Relaxed structures from a DFT study of an N vacancy near the interface of pseudomorphic Al0.5Ga0.5N on GaN(0001)

They can include metastable forms and reference structures, such as a clean host or a free molecule. Learned potentials proposed many of the starting structures, and made any amorphous part.

A periodic cell (Al40Ga120N159, charge -4, net moment 1 μB), relaxed in r2SCAN:
319
Lattice="12.7344 0 0 0 11.0283 0 0 0 25.6158" pbc="T T T"
N 9.54 1.847 0.671
N 3.178 1.853 0.661
N 6.362 1.851 0.716
N 12.725 1.855 0.711
N 1.585 4.607 0.672
N 4.771 4.609 0.723
N 7.95 4.602 0.674
N 11.137 4.606 0.72
N 3.179 7.363 0.712
N 6.357 7.357 0.671
N 9.545 7.361 0.718
N 12.727 7.354 0.665
N 1.583 10.123 0.708
N 4.767 10.119 0.663
N 7.952 10.121 0.715
N 11.128 10.12 0.663
Ga 1.591 0.942 1.338
Ga 4.761 0.927 1.338
Ga 11.13 0.927 1.339
Ga 3.172 3.684 1.348
Ga 9.538 3.682 1.345
Ga 7.945 6.439 1.346
Ga 3.181 9.204 1.346
Ga 6.353 9.195 1.339
Ga 12.716 9.193 1.325
Ga 7.955 0.932 1.357
Ga 0.002 3.693 1.359
Ga 6.364 3.689 1.362
Ga 1.584 6.443 1.35
Ga 4.77 6.45 1.366
Ga 11.143 6.446 1.357
Ga 9.547 9.203 1.353
N 4.763 0.933 3.28
N 7.949 0.932 3.301
N 11.134 0.933 3.287
N 1.586 0.955 3.269
N -0.001 3.699 3.303
N 3.175 3.692 3.296
N 6.358 3.687 3.307
N 9.542 3.685 3.296
N 7.95 6.439 3.295
N 11.137 6.444 3.301
N 1.593 6.454 3.299
N 4.761 6.455 3.309
N 3.17 9.213 3.277
N 6.356 9.195 3.282
N 9.539 9.2 3.295
N 12.707 9.191 3.261
Ga 3.177 1.85 3.948
Ga 9.542 1.846 3.946
Ga 12.729 1.855 3.941
Ga 11.136 4.607 3.946
Ga -0.001 7.365 3.946
Ga 9.543 7.362 3.945
Ga 1.564 10.134 3.893
Ga 4.759 10.12 3.943
Ga 7.942 10.116 3.941
Ga 11.133 10.12 3.936
Ga 6.348 1.843 3.954
Ga 1.592 4.62 3.961
Ga 4.763 4.614 3.954
Ga 7.95 4.603 3.952
Ga 3.175 7.398 3.983
Ga 6.357 7.363 3.951
N 1.499 10.168 5.786
N 3.177 1.844 5.893
N 6.347 1.841 5.904
N 9.537 1.847 5.895
N 12.715 1.872 5.888
N 1.596 4.626 5.91
N 4.765 4.612 5.901
N 7.949 4.597 5.901
N 11.134 4.609 5.896
N 0 7.359 5.889
N 3.18 7.425 5.928
N 6.363 7.353 5.893
N 9.545 7.358 5.896
N 4.774 10.12 5.861
N 7.947 10.116 5.885
N 11.11 10.125 5.878
Ga 1.571 0.923 6.527
Ga 7.943 0.92 6.536
Ga 11.137 0.93 6.529
Ga 0.003 3.701 6.544
Ga 3.18 3.678 6.546
Ga 6.349 3.677 6.547
Ga 9.546 3.683 6.537
Ga 7.949 6.438 6.542
Ga 11.148 6.448 6.541
Ga 6.343 9.198 6.534
Ga 9.535 9.2 6.538
Ga 12.717 9.21 6.509
Ga 4.755 0.886 6.564
Ga 1.621 6.482 6.574
Ga 4.751 6.465 6.563
Ga 3.094 9.325 6.702
N 4.752 0.795 8.516
N 1.571 0.91 8.48
N 7.962 0.91 8.494
N 11.139 0.929 8.485
N 3.191 3.644 8.499
N 6.366 3.627 8.502
N 0.018 3.694 8.5
N 9.559 3.671 8.492
N 4.802 6.39 8.502
N 7.982 6.405 8.495
N 11.163 6.429 8.497
N 1.674 6.491 8.522
N 6.456 9.153 8.47
N 9.559 9.186 8.492
N 12.665 9.178 8.452
Ga 1.705 9.953 8.92
Ga 0.014 1.833 9.117
Ga 3.182 1.777 9.11
Ga 6.328 1.767 9.122
Ga 9.549 1.834 9.118
Ga 1.631 4.634 9.118
Ga 4.774 4.576 9.124
Ga 7.955 4.57 9.119
Ga 11.154 4.595 9.122
Ga 6.376 7.332 9.114
Ga 9.565 7.347 9.116
Ga 0.046 7.365 9.111
Ga 4.681 9.805 9.098
Ga 7.97 10.098 9.124
Ga 11.147 10.114 9.114
Ga 3.316 7.597 9.216
N 3.19 1.828 11.082
N 6.37 1.821 11.091
N 9.556 1.831 11.084
N 12.733 1.83 11.086
N 1.598 4.584 11.086
N 4.783 4.572 11.097
N 7.967 4.583 11.085
N 11.144 4.587 11.091
N 0.01 7.345 11.083
N 6.382 7.337 11.09
N 9.557 7.342 11.087
N 1.606 10.097 11.053
N 4.796 10.105 11.13
N 7.968 10.097 11.094
N 11.151 10.105 11.081
N 3.191 7.303 11.213
Ga 1.6 0.886 11.675
Ga 4.775 0.896 11.708
Ga 7.962 0.906 11.704
Ga 11.148 0.909 11.71
Ga 0.01 3.666 11.697
Ga 3.185 3.659 11.71
Ga 6.374 3.657 11.701
Ga 9.555 3.666 11.714
Ga 1.593 6.416 11.728
Ga 4.793 6.41 11.727
Ga 7.965 6.423 11.712
Ga 11.156 6.432 11.699
Ga 0.03 9.192 11.685
Ga 3.189 9.179 11.696
Ga 6.367 9.178 11.717
Ga 9.564 9.184 11.702
N 1.628 0.932 13.661
N 4.749 0.901 13.704
N 7.997 0.929 13.671
N 11.115 0.894 13.692
N 9.525 3.65 13.694
N 0.035 3.686 13.667
N 3.156 3.652 13.696
N 6.408 3.684 13.67
N 1.552 6.4 13.717
N 4.828 6.435 13.697
N 7.939 6.405 13.696
N 11.179 6.445 13.668
N 3.218 9.205 13.687
N 6.349 9.159 13.707
N 9.591 9.201 13.669
N 12.707 9.165 13.687
Ga 0.01 1.83 14.263
Al 3.185 1.83 14.257
Ga 6.372 1.83 14.271
Al 9.556 1.83 14.26
Al 1.594 4.586 14.264
Ga 4.783 4.582 14.276
Al 7.964 4.587 14.261
Ga 11.151 4.59 14.268
Al 0.003 7.349 14.261
Ga 3.19 7.345 14.255
Al 6.379 7.343 14.27
Ga 9.559 7.346 14.27
Ga 1.598 10.104 14.262
Al 4.78 10.103 14.252
Ga 7.967 10.101 14.271
Al 11.152 10.101 14.254
N 3.151 1.814 16.163
N 9.521 1.815 16.163
N 0.031 1.851 16.238
N 6.402 1.851 16.243
N 1.56 4.568 16.168
N 4.809 4.603 16.247
N 7.929 4.571 16.164
N 11.175 4.609 16.239
N 6.342 7.328 16.172
N 12.7 7.331 16.166
N 3.217 7.363 16.238
N 9.584 7.366 16.241
N 1.622 10.124 16.24
N 4.748 10.086 16.163
N 7.995 10.124 16.243
N 11.112 10.087 16.16
Al 1.597 0.917 16.79
Ga 4.769 0.91 16.792
Al 7.967 0.918 16.793
Ga 11.138 0.91 16.794
Al 0.006 3.673 16.792
Ga 3.178 3.665 16.797
Al 6.375 3.673 16.795
Ga 9.546 3.668 16.796
Ga 1.587 6.426 16.79
Al 4.781 6.431 16.789
Ga 7.956 6.424 16.799
Al 11.15 6.433 16.793
Al 3.19 9.188 16.783
Ga 6.363 9.183 16.795
Al 9.559 9.19 16.792
Ga 12.73 9.184 16.794
N 1.628 0.94 18.689
N 7.996 0.939 18.691
N 0.035 3.696 18.69
N 6.405 3.696 18.692
N 4.812 6.452 18.689
N 11.179 6.452 18.691
N 3.22 9.21 18.685
N 9.588 9.21 18.69
N 4.744 0.9 18.761
N 11.11 0.899 18.761
N 3.152 3.656 18.764
N 9.519 3.656 18.762
N 1.559 6.414 18.76
N 7.929 6.413 18.765
N 6.337 9.171 18.763
N 12.702 9.171 18.762
Ga 0.008 1.842 19.324
Al 3.179 1.835 19.324
Ga 6.375 1.842 19.325
Al 9.547 1.835 19.325
Al 1.587 4.593 19.323
Ga 4.784 4.599 19.324
Al 7.955 4.592 19.327
Ga 11.151 4.599 19.326
Al 6.363 7.349 19.324
Al 12.731 7.349 19.323
Ga 3.192 7.356 19.32
Ga 9.56 7.356 19.326
Ga 1.601 10.113 19.321
Al 4.771 10.106 19.322
Ga 7.968 10.113 19.325
Al 11.139 10.106 19.325
N 3.145 1.82 21.215
N 9.512 1.821 21.216
N 1.553 4.577 21.214
N 7.921 4.577 21.218
N 6.329 7.333 21.215
N 12.696 7.333 21.215
N 4.737 10.091 21.214
N 11.104 10.091 21.216
N 0.029 1.86 21.287
N 6.397 1.86 21.288
N 4.806 4.617 21.287
N 11.172 4.616 21.288
N 3.214 7.373 21.285
N 9.58 7.373 21.288
N 1.622 10.131 21.285
N 7.989 10.131 21.288
Al 1.594 0.925 21.857
Ga 4.764 0.916 21.856
Al 7.961 0.925 21.859
Ga 11.13 0.917 21.857
Al 0.003 3.683 21.858
Ga 3.172 3.675 21.857
Al 6.369 3.682 21.86
Ga 9.539 3.674 21.86
Ga 1.581 6.431 21.856
Al 4.778 6.439 21.858
Ga 7.947 6.43 21.86
Al 11.145 6.439 21.859
Al 3.186 9.196 21.856
Ga 6.355 9.187 21.857
Al 9.553 9.196 21.859
Ga 12.723 9.187 21.856
N 1.624 0.949 23.745
N 7.992 0.947 23.748
N 0.034 3.706 23.748
N 4.809 6.46 23.747
N 11.175 6.46 23.748
N 3.217 9.217 23.745
N 9.582 9.217 23.747
N 4.737 0.906 23.809
N 11.102 0.906 23.811
N 3.145 3.665 23.811
N 6.4 3.705 23.75
N 9.511 3.662 23.815
N 1.554 6.419 23.809
N 7.92 6.418 23.814
N 6.328 9.175 23.811
N 12.694 9.176 23.81
Al 3.177 1.846 24.391
Ga 6.369 1.849 24.391
Al 9.542 1.843 24.398
Ga 0 1.851 24.386
Al 1.585 4.601 24.398
Ga 4.777 4.607 24.395
Al 7.95 4.599 24.4
Ga 11.144 4.605 24.393
Ga 3.185 7.361 24.388
Al 6.358 7.356 24.398
Ga 9.552 7.361 24.391
Al 12.727 7.354 24.393
Ga 1.593 10.12 24.385
Al 4.768 10.114 24.393
Ga 7.959 10.119 24.39
Al 11.133 10.115 24.392

A periodic cell (Al40Ga120N159, charge -4, net moment 1 μB), relaxed in r2SCAN:
319
Lattice="12.7344 0 0 0 11.0283 0 0 0 25.6158" pbc="T T T"
N 0.007 1.825 0.723
N 3.181 1.825 0.668
N 6.375 1.829 0.716
N 9.554 1.828 0.676
N 1.591 4.577 0.663
N 4.781 4.58 0.708
N 7.961 4.586 0.672
N 11.148 4.587 0.721
N 3.188 7.34 0.709
N 6.373 7.343 0.66
N 9.556 7.346 0.721
N 12.73 7.347 0.666
N 1.597 10.1 0.712
N 4.779 10.1 0.664
N 7.968 10.102 0.718
N 11.146 10.098 0.676
Ga 4.773 0.907 1.339
Ga 3.181 3.661 1.338
Ga 9.548 3.664 1.346
Ga 1.582 6.415 1.323
Ga 4.792 6.422 1.335
Ga 7.956 6.423 1.344
Ga 3.194 9.183 1.345
Ga 6.367 9.177 1.337
Ga 1.603 0.905 1.365
Ga 7.969 0.912 1.359
Ga 11.141 0.904 1.35
Ga 0.008 3.665 1.356
Ga 6.376 3.669 1.354
Ga 11.151 6.429 1.358
Ga 0.004 9.18 1.351
Ga 9.562 9.186 1.363
N 1.603 0.891 3.31
N 4.777 0.909 3.281
N 7.967 0.906 3.304
N 11.146 0.902 3.3
N 0.002 3.654 3.3
N 3.186 3.661 3.285
N 6.376 3.663 3.298
N 9.553 3.663 3.297
N 1.574 6.407 3.259
N 4.8 6.41 3.267
N 7.963 6.423 3.294
N 11.146 6.422 3.302
N 0.016 9.181 3.301
N 3.198 9.168 3.278
N 6.376 9.175 3.28
N 9.562 9.183 3.31
Ga 3.189 1.823 3.949
Ga 6.368 1.823 3.942
Ga 1.594 4.579 3.937
Ga 4.779 4.582 3.939
Ga 7.962 4.587 3.948
Ga 11.148 4.582 3.946
Ga 0.007 7.343 3.945
Ga 3.187 7.314 3.888
Ga 6.367 7.345 3.945
Ga 9.553 7.342 3.948
Ga 4.779 10.092 3.943
Ga 0.011 1.813 3.952
Ga 9.557 1.825 3.951
Ga 1.628 10.075 3.985
Ga 7.957 10.094 3.955
Ga 11.16 10.093 3.962
N 3.177 7.236 5.779
N 0.011 1.806 5.899
N 3.184 1.825 5.89
N 6.375 1.832 5.888
N 9.557 1.83 5.902
N 1.581 4.555 5.878
N 4.782 4.568 5.886
N 7.96 4.595 5.898
N 11.146 4.585 5.898
N 9.55 7.346 5.898
N 12.732 7.346 5.888
N 6.36 7.351 5.892
N 1.653 10.06 5.931
N 4.785 10.105 5.861
N 7.96 10.097 5.907
N 11.163 10.092 5.911
Ga 4.775 0.898 6.533
Ga 7.957 0.91 6.539
Ga 11.151 0.903 6.544
Ga 0.002 3.647 6.54
Ga 3.182 3.659 6.532
Ga 6.367 3.666 6.54
Ga 9.551 3.674 6.538
Ga 1.59 6.403 6.506
Ga 4.758 6.418 6.526
Ga 7.947 6.44 6.539
Ga 11.148 6.433 6.54
Ga 9.557 9.188 6.548
Ga 1.613 0.87 6.562
Ga 0.05 9.185 6.575
Ga 6.333 9.197 6.563
Ga 3.259 9.033 6.697
N 1.524 6.374 8.449
N 1.584 0.931 8.504
N 7.957 0.933 8.496
N 11.134 0.921 8.498
N 4.799 1.02 8.469
N 3.173 3.69 8.486
N 6.369 3.711 8.495
N 9.542 3.689 8.494
N 12.712 3.661 8.496
N 4.742 6.443 8.481
N 7.936 6.468 8.493
N 11.128 6.452 8.497
N 0.064 9.223 8.521
N 6.271 9.241 8.515
N 9.539 9.212 8.505
Ga 3.072 7.546 8.907
Ga 0.002 1.82 9.126
Ga 3.177 1.848 9.113
Ga 9.55 1.844 9.122
Ga 6.37 1.869 9.123
Ga 1.579 4.591 9.113
Ga 4.752 4.627 9.116
Ga 7.951 4.629 9.117
Ga 11.14 4.609 9.118
Ga 0.017 7.381 9.11
Ga 6.309 7.394 9.107
Ga 9.535 7.372 9.122
Ga 7.901 10.116 9.123
Ga 11.178 10.108 9.121
Ga 4.492 10.188 9.1
Ga 1.868 10.068 9.228
N 3.176 7.383 11.04
N 3.179 1.86 11.09
N 6.363 1.86 11.093
N 9.548 1.853 11.086
N 12.721 1.857 11.097
N 1.586 4.611 11.081
N 4.766 4.61 11.085
N 7.957 4.615 11.082
N 11.131 4.609 11.086
N 6.362 7.37 11.078
N 9.54 7.365 11.09
N 12.726 7.368 11.082
N 4.788 10.136 11.133
N 7.95 10.124 11.091
N 11.133 10.123 11.089
N 1.55 10.145 11.221
Ga 1.584 0.949 11.731
Ga 4.768 0.932 11.718
Ga 7.952 0.933 11.704
Ga 11.138 0.928 11.717
Ga 3.176 3.693 11.71
Ga 6.36 3.699 11.7
Ga 9.542 3.69 11.711
Ga 12.73 3.696 11.701
Ga 1.605 6.465 11.679
Ga 4.747 6.467 11.669
Ga 7.942 6.452 11.708
Ga 11.141 6.451 11.698
Ga 3.178 9.209 11.694
Ga 6.352 9.208 11.709
Ga 9.542 9.208 11.698
Ga 12.717 9.201 11.73
N 4.74 0.923 13.706
N 7.987 0.95 13.671
N 11.107 0.912 13.699
N 1.621 0.968 13.699
N 0.026 3.71 13.669
N 3.149 3.676 13.694
N 6.396 3.71 13.667
N 9.514 3.669 13.692
N 1.556 6.428 13.682
N 7.923 6.426 13.691
N 4.804 6.466 13.657
N 11.168 6.462 13.667
N 3.215 9.217 13.685
N 6.339 9.18 13.703
N 9.577 9.221 13.668
N 12.685 9.176 13.718
Al 9.546 1.848 14.261
Al 3.183 1.859 14.271
Ga 6.365 1.854 14.271
Ga 12.729 1.856 14.278
Al 1.588 4.613 14.253
Ga 4.773 4.616 14.263
Al 7.955 4.608 14.258
Ga 11.139 4.609 14.269
Ga 3.181 7.365 14.261
Al 6.361 7.363 14.255
Ga 9.548 7.365 14.267
Al 12.731 7.359 14.26
Ga 1.589 10.122 14.255
Al 4.773 10.121 14.251
Ga 7.955 10.12 14.271
Al 11.135 10.118 14.267
N 3.15 1.832 16.172
N 9.514 1.828 16.163
N 0.023 1.867 16.247
N 6.397 1.866 16.242
N 1.555 4.584 16.159
N 4.804 4.622 16.237
N 7.923 4.585 16.161
N 11.168 4.621 16.24
N 6.33 7.34 16.161
N 12.698 7.337 16.165
N 3.211 7.375 16.239
N 9.578 7.378 16.239
N 1.617 10.136 16.238
N 4.741 10.101 16.162
N 7.987 10.136 16.242
N 11.102 10.1 16.169
Al 1.593 0.929 16.789
Ga 4.767 0.922 16.795
Al 7.961 0.93 16.793
Ga 11.13 0.923 16.8
Al 0.002 3.688 16.794
Ga 3.174 3.683 16.796
Al 6.369 3.688 16.791
Ga 9.54 3.68 16.796
Ga 1.583 6.436 16.795
Al 4.776 6.444 16.79
Ga 7.947 6.437 16.794
Al 11.144 6.443 16.793
Al 3.185 9.201 16.783
Ga 6.355 9.194 16.792
Al 9.551 9.2 16.795
Ga 12.725 9.193 16.79
N 1.626 0.944 18.688
N 7.995 0.944 18.691
N 0.035 3.702 18.691
N 6.402 3.702 18.689
N 4.811 6.458 18.689
N 11.176 6.457 18.69
N 3.219 9.215 18.685
N 9.585 9.214 18.692
N 4.743 0.905 18.762
N 11.108 0.905 18.765
N 3.15 3.663 18.763
N 9.517 3.661 18.762
N 1.558 6.418 18.762
N 7.926 6.418 18.761
N 6.334 9.175 18.761
N 12.7 9.175 18.76
Ga 0.007 1.846 19.325
Al 3.178 1.839 19.322
Ga 6.374 1.847 19.325
Al 9.545 1.839 19.327
Al 1.586 4.597 19.326
Ga 4.783 4.604 19.324
Al 7.954 4.596 19.325
Ga 11.149 4.604 19.326
Ga 3.191 7.362 19.322
Al 6.362 7.353 19.323
Ga 9.557 7.36 19.326
Al 12.729 7.353 19.323
Ga 1.599 10.117 19.321
Al 4.769 10.11 19.322
Ga 7.966 10.117 19.325
Al 11.137 10.11 19.325
N 3.147 1.816 21.213
N 9.515 1.817 21.218
N 1.555 4.573 21.216
N 7.924 4.574 21.216
N 6.332 7.331 21.215
N 12.697 7.331 21.215
N 4.739 10.088 21.213
N 11.106 10.088 21.216
N 0.032 1.856 21.288
N 6.4 1.856 21.288
N 4.808 4.612 21.287
N 11.174 4.613 21.289
N 3.216 7.37 21.285
N 9.583 7.37 21.288
N 1.624 10.127 21.285
N 7.992 10.128 21.288
Al 1.597 0.92 21.857
Ga 4.766 0.913 21.856
Al 7.965 0.921 21.86
Ga 11.134 0.912 21.861
Al 0.004 3.677 21.86
Ga 3.174 3.668 21.856
Al 6.374 3.678 21.858
Ga 9.542 3.67 21.861
Ga 1.582 6.427 21.857
Al 4.781 6.435 21.856
Ga 7.951 6.427 21.858
Al 11.148 6.435 21.86
Al 3.189 9.192 21.856
Ga 6.358 9.185 21.856
Al 9.557 9.192 21.86
Ga 12.725 9.184 21.857
N 1.63 0.935 23.746
N 8 0.936 23.75
N 0.037 3.69 23.749
N 6.409 3.692 23.747
N 4.816 6.449 23.745
N 11.181 6.449 23.749
N 3.223 9.207 23.745
N 4.743 0.895 23.811
N 11.11 0.893 23.816
N 3.15 3.649 23.809
N 9.518 3.651 23.816
N 1.557 6.407 23.811
N 7.929 6.407 23.812
N 6.336 9.166 23.81
N 9.592 9.207 23.75
N 12.701 9.166 23.811
Ga 0.009 1.834 24.395
Al 3.181 1.829 24.396
Ga 6.376 1.836 24.39
Al 9.551 1.83 24.401
Al 1.59 4.585 24.392
Ga 4.784 4.59 24.384
Al 7.959 4.588 24.398
Ga 11.151 4.593 24.393
Ga 3.192 7.35 24.384
Al 6.368 7.345 24.39
Al 12.731 7.347 24.394
Ga 9.559 7.351 24.393
Ga 1.599 10.107 24.388
Al 4.775 10.102 24.393
Ga 7.969 10.108 24.391
Al 11.143 10.101 24.401

A periodic cell (Al40Ga120N159, charge -3), relaxed in r2SCAN:
319
Lattice="12.7344 0 0 0 11.0283 0 0 0 25.6158" pbc="T T T"
N 6.351 1.848 0.723
N 9.53 1.847 0.672
N 3.174 1.851 0.667
N 12.716 1.857 0.71
N 1.579 4.607 0.673
N 4.764 4.61 0.726
N 7.941 4.602 0.676
N 11.129 4.606 0.718
N 3.172 7.364 0.717
N 6.348 7.362 0.679
N 9.536 7.362 0.719
N 12.72 7.354 0.665
N 1.575 10.123 0.712
N 4.757 10.118 0.67
N 7.938 10.119 0.722
N 11.117 10.12 0.663
Ga 1.582 0.945 1.333
Ga 4.753 0.921 1.349
Ga 11.12 0.928 1.334
Ga 3.165 3.685 1.346
Ga 9.53 3.682 1.342
Ga 1.577 6.444 1.349
Ga 7.937 6.439 1.345
Ga 3.172 9.204 1.349
Ga 12.703 9.193 1.319
Ga 7.946 0.932 1.358
Ga 6.356 3.687 1.361
Ga 12.728 3.696 1.353
Ga 11.134 6.447 1.353
Ga 4.762 6.45 1.368
Ga 6.338 9.198 1.353
Ga 9.535 9.203 1.352
N 4.751 0.918 3.301
N 7.936 0.931 3.305
N 11.12 0.934 3.284
N 1.573 0.962 3.267
N 3.166 3.692 3.296
N 6.348 3.684 3.309
N 9.532 3.686 3.294
N 12.724 3.705 3.299
N 7.937 6.44 3.297
N 11.126 6.448 3.299
N 1.584 6.455 3.301
N 4.75 6.456 3.316
N 3.15 9.212 3.287
N 6.328 9.202 3.306
N 9.52 9.202 3.296
N 12.688 9.192 3.258
Ga 9.529 1.849 3.943
Ga 3.167 1.852 3.943
Ga 12.713 1.863 3.928
Ga 4.755 4.613 3.95
Ga 7.94 4.602 3.949
Ga 11.125 4.61 3.941
Ga 9.532 7.363 3.941
Ga 12.722 7.366 3.941
Ga 1.539 10.142 3.873
Ga 7.925 10.118 3.945
Ga 11.114 10.123 3.93
Ga 6.337 1.84 3.956
Ga 1.583 4.621 3.957
Ga 3.163 7.396 3.981
Ga 6.348 7.364 3.954
Ga 4.727 10.11 3.981
N 1.456 10.192 5.769
N 3.171 1.85 5.892
N 6.329 1.829 5.91
N 9.522 1.849 5.893
N 12.695 1.888 5.876
N 1.59 4.633 5.911
N 4.76 4.613 5.898
N 7.94 4.595 5.9
N 11.124 4.615 5.892
N 3.171 7.432 5.94
N 6.357 7.356 5.899
N 9.536 7.361 5.894
N 12.729 7.364 5.889
N 4.699 10.089 5.936
N 7.917 10.114 5.893
N 11.087 10.129 5.877
Ga 7.933 0.92 6.539
Ga 11.123 0.937 6.523
Ga 1.55 0.958 6.499
Ga 3.176 3.685 6.542
Ga 6.343 3.671 6.544
Ga 9.54 3.685 6.534
Ga 12.726 3.713 6.538
Ga 7.947 6.435 6.539
Ga 11.139 6.451 6.535
Ga 9.515 9.2 6.535
Ga 12.686 9.213 6.498
Ga 4.738 0.887 6.577
Ga 1.61 6.482 6.575
Ga 4.754 6.458 6.554
Ga 6.322 9.193 6.55
Ga 2.986 9.312 6.664
N 4.744 0.78 8.531
N 7.962 0.905 8.496
N 11.142 0.932 8.479
N 1.568 0.966 8.455
N 6.373 3.618 8.501
N 0.024 3.715 8.495
N 3.199 3.657 8.495
N 9.566 3.672 8.49
N 4.843 6.373 8.495
N 7.998 6.405 8.493
N 11.177 6.439 8.492
N 1.704 6.519 8.529
N 6.426 9.156 8.49
N 9.564 9.188 8.491
N 12.706 9.193 8.452
Ga 1.706 10.059 8.839
Ga 3.19 1.799 9.11
Ga 6.333 1.762 9.128
Ga 9.55 1.835 9.118
Ga 0.002 1.858 9.112
Ga 1.639 4.645 9.119
Ga 4.791 4.563 9.13
Ga 7.963 4.567 9.12
Ga 11.156 4.604 9.123
Ga 6.407 7.325 9.123
Ga 9.577 7.348 9.119
Ga 0.055 7.37 9.108
Ga 7.97 10.097 9.128
Ga 11.158 10.119 9.109
Ga 3.391 7.523 9.2
Ga 4.706 9.835 9.194
N 1.652 10.074 10.956
N 0.013 1.823 11.078
N 3.204 1.826 11.076
N 6.381 1.819 11.093
N 9.566 1.829 11.081
N 1.61 4.583 11.082
N 4.793 4.571 11.098
N 7.976 4.582 11.084
N 11.156 4.585 11.089
N 0.025 7.342 11.074
N 6.395 7.335 11.094
N 9.57 7.341 11.086
N 7.984 10.094 11.095
N 11.172 10.105 11.073
N 3.207 7.306 11.179
N 4.822 10.104 11.167
Ga 1.617 0.872 11.644
Ga 4.79 0.906 11.722
Ga 7.975 0.905 11.709
Ga 11.158 0.909 11.707
Ga 0.022 3.662 11.697
Ga 3.194 3.657 11.713
Ga 6.386 3.656 11.706
Ga 9.566 3.665 11.715
Ga 1.607 6.414 11.722
Ga 4.807 6.407 11.732
Ga 7.981 6.418 11.718
Ga 11.169 6.43 11.7
Ga 0.056 9.191 11.655
Ga 3.21 9.172 11.704
Ga 6.398 9.17 11.74
Ga 9.583 9.182 11.702
N 1.639 0.916 13.632
N 4.758 0.899 13.707
N 8.007 0.927 13.673
N 11.125 0.892 13.686
N 3.163 3.647 13.694
N 9.535 3.648 13.694
N 0.047 3.682 13.663
N 6.417 3.683 13.672
N 1.568 6.401 13.706
N 4.835 6.434 13.694
N 7.949 6.403 13.698
N 11.192 6.444 13.665
N 3.226 9.2 13.68
N 6.363 9.155 13.716
N 9.604 9.199 13.666
N 12.729 9.168 13.659
Al 11.168 10.099 14.246
Ga 0.023 1.823 14.254
Al 3.191 1.824 14.252
Ga 6.382 1.829 14.277
Al 9.567 1.828 14.261
Al 1.603 4.585 14.263
Ga 4.791 4.579 14.279
Al 7.974 4.584 14.265
Ga 11.162 4.588 14.268
Ga 3.199 7.341 14.265
Al 6.389 7.338 14.277
Ga 9.571 7.344 14.271
Al 0.016 7.351 14.252
Ga 1.608 10.101 14.267
Al 4.791 10.1 14.256
Ga 7.983 10.1 14.278
N 0.041 1.848 16.229
N 3.154 1.81 16.158
N 6.408 1.849 16.245
N 9.529 1.813 16.163
N 1.567 4.568 16.164
N 4.814 4.601 16.246
N 7.936 4.569 16.166
N 11.183 4.607 16.237
N 6.347 7.324 16.176
N 12.709 7.332 16.157
N 3.223 7.362 16.24
N 9.592 7.364 16.24
N 1.629 10.122 16.238
N 4.753 10.083 16.163
N 8.003 10.121 16.245
N 11.123 10.083 16.153
Al 1.603 0.915 16.793
Ga 4.774 0.908 16.793
Al 7.973 0.916 16.796
Ga 11.147 0.907 16.791
Al 0.013 3.67 16.79
Ga 3.182 3.662 16.797
Al 6.381 3.671 16.798
Ga 9.554 3.666 16.797
Ga 1.592 6.424 16.792
Al 4.787 6.428 16.794
Ga 7.964 6.422 16.803
Al 11.158 6.431 16.791
Ga 0.002 9.182 16.797
Al 3.197 9.186 16.789
Ga 6.37 9.181 16.798
Al 9.568 9.188 16.793
N 1.63 0.937 18.69
N 7.999 0.937 18.693
N 0.039 3.693 18.688
N 6.407 3.695 18.695
N 4.814 6.45 18.692
N 11.183 6.451 18.689
N 3.223 9.209 18.688
N 9.592 9.208 18.69
N 4.746 0.899 18.761
N 11.114 0.898 18.759
N 3.155 3.654 18.763
N 9.523 3.655 18.763
N 1.562 6.412 18.759
N 7.932 6.412 18.766
N 6.339 9.17 18.764
N 12.706 9.17 18.762
Ga 0.011 1.84 19.326
Al 3.182 1.833 19.326
Ga 6.378 1.84 19.327
Al 9.55 1.833 19.326
Al 1.59 4.591 19.323
Ga 4.786 4.597 19.327
Al 7.958 4.59 19.329
Ga 11.154 4.598 19.325
Al -0.001 7.348 19.325
Al 6.366 7.348 19.326
Ga 3.194 7.355 19.324
Ga 9.563 7.355 19.327
Ga 1.603 10.112 19.325
Al 4.774 10.105 19.325
Ga 7.971 10.112 19.326
Al 11.142 10.105 19.326
N 3.145 1.819 21.218
N 9.511 1.819 21.217
N 1.553 4.576 21.215
N 7.92 4.576 21.221
N 6.329 7.333 21.218
N 12.695 7.333 21.216
N 4.737 10.09 21.217
N 11.103 10.09 21.217
N 0.029 1.859 21.288
N 6.396 1.858 21.289
N 4.805 4.615 21.29
N 11.171 4.616 21.287
N 3.213 7.372 21.287
N 9.579 7.372 21.289
N 1.621 10.13 21.288
N 7.987 10.13 21.289
Al 1.593 0.925 21.859
Ga 4.763 0.915 21.859
Al 7.96 0.924 21.861
Ga 11.129 0.917 21.858
Al 0.002 3.683 21.858
Ga 3.171 3.674 21.859
Al 6.368 3.681 21.863
Ga 9.538 3.673 21.86
Ga 1.58 6.43 21.857
Al 4.777 6.438 21.861
Ga 7.946 6.43 21.862
Al 11.143 6.438 21.859
Al 3.185 9.195 21.859
Ga 6.354 9.186 21.86
Al 9.55 9.195 21.86
Ga 12.722 9.187 21.858
N 1.62 0.948 23.749
N 0.029 3.707 23.748
N 11.169 6.46 23.749
N 3.212 9.217 23.748
N 9.575 9.217 23.75
N 4.733 0.904 23.813
N 7.985 0.945 23.752
N 11.097 0.907 23.811
N 3.142 3.664 23.814
N 6.394 3.703 23.753
N 9.507 3.662 23.815
N 1.55 6.419 23.811
N 7.914 6.419 23.817
N 4.804 6.46 23.752
N 6.322 9.175 23.815
N 12.689 9.176 23.812
Al 3.174 1.845 24.394
Ga 6.362 1.847 24.395
Al 9.536 1.843 24.397
Ga 12.729 1.851 24.384
Al 1.581 4.601 24.397
Ga 4.772 4.606 24.396
Al 7.945 4.599 24.4
Ga 11.139 4.605 24.39
Ga 3.181 7.361 24.39
Al 6.353 7.357 24.403
Ga 9.546 7.361 24.391
Al 12.723 7.354 24.392
Ga 1.588 10.119 24.386
Al 4.762 10.114 24.396
Ga 7.952 10.118 24.394
Al 11.126 10.115 24.391
